half-Heusler TiPtGe (110) (F-43m), 8.5 Å film
functional: DFT (PBE)
E_vac − EF: 4.2 eV